Computed values

Within r2SCAN-D4//ωB97X-D3(BJ), Br⁻ production by DEA to gas-phase GaCl$_{2}$Br with GaCl$_{2}$ as the neutral fragment (remark: not checked against measurements) is found to have a thermochemical onset at 0 K of 0.21 eV. Within transition-state theory on optB88-vdW//r2SCAN+rVV10, the reaction [S]* + Mo(CO)6 → [S]Mo(CO)5* + CO at a full inhibitor layer of benzenethiol (bound by PhSH → C6H5* + S* + ½ H2; 2.0 per nm²) on clean Mo(110) (1.54 nm² cell, gas at 10 Pa) (remark: not checked against measurements; with estimated vibrations) is found to have a k$_{B}$ T² d ln k$_{des}$/dT for the gaseous product at 250 °C of 1.40 eV and a 250 °C desorption rate constant of the gaseous product, as log10(k/s⁻¹) of 5.5. Within r²SCAN, an O atom (bonded to 4 In; 3.10 Å from the defect) at an O vacancy (charge +2; the missing O was bonded to 3 In and 1 Ga; nearest metals Ga at 2.1 Å, In at 2.5 Å, In at 2.5 Å, In at 2.7 Å and In at 3.3 Å) in non-crystalline In–Ga–Zn oxide with [In]:[Ga]:[Zn] = 3:1:1 (remark: not checked against measurements; a learned potential made the glass; without the cell's charged background, about 0.2 eV higher per unit of positive charge; with the core hole its sign may differ) is found to have an initial-state ΔBE(O 1s) vs. the O mean in the defect-free film of -0.08 eV and an initial-state O 1s core-level binding energy shift relative to the same atom in the defect-free structure of -0.04 eV. Within HISS, H_i in a-Ga-Zn-O (Ga:Zn = 1:5) (150-atom sample no. 3, Fermi level at the conduction band minimum, against ½H2) (remark: a learned potential made the glass; not checked against measurements) is found to have a formation energy at the most stable site in charge state +1 of -0.42 eV, a formation energy of the charge -1 defect at its most stable site, with only hydrides counted in the -1 state of 0.14 eV and a ΔE$_{f}$ of OH adjacent to two trapped electrons at its lowest-energy site (q = -1) of 0.04 eV. Within r2SCAN+rVV10, an N atom (in H7NSi3; bonded to 3 Si, and to W of the surface) of reacted trisilylamine (split into H8NSi3 (on W) and H (on W)) on clean W(110) (coverage 0.88 per nm²) (remark: other products may be lower) is found to have a shortest N-Si bond distance of 1.81 Å, a maximum bond distance r$_{max}$(N–Si) of 1.83 Å, a r(N_ads–W_surf) of 2.27 Å and a height relative to the topmost heavy atom of the surface before adsorption of 2.3 Å. A C atom (in C5HF6O2; bonded to O and 2 C; one of 2 alike) of reacted hexafluoroacetylacetone (enol) (split into C5HF6O2 (on Ti) and H (on O)) on clean anatase-TiO$_{2}$(101) slab (coverage 0.86 per nm²) was studied in r2SCAN ΔSCF on r2SCAN+rVV10 geometries (remark: not checked against measurements; other products may be lower), where its initial-state part of the C 1s shift (relative to C bonded to O and 2 C in gaseous Hhfac, 1.31, 1.36 and 1.52 Å from its heavy neighbours) equals 0.05 eV. Within RPBE, phosphorus at the Σ7 (0001) twist grain boundary in hexagonal close-packed ruthenium (one solute atom per 1.33 nm²) (remark: only its sign in r2SCAN was checked against measurements) is found to have an effect of solute on work of separation, per solute atom, Rice-Wang (positive = cohesion-enhancing, negative = embrittling), without solute rearrangement to other surface sites of -0.66 eV. HN(CH$_{3}$)$_{2}$(ads) → N(CH$_{3}$)$_{2}$(ads) + H(ads) on Si-terminated PtSi(011) (axes b < a < c) was studied in r2SCAN+rVV10//rev-vdW-DF2 (remark: the same calculation in rev-vdW-DF2 missed its lab check), where its activation energy (E$_{a}$) relative to the adsorbed reactant state equals 0.97 eV and its E$_{TS}$ relative to the gas-phase reactant equals -0.96 eV.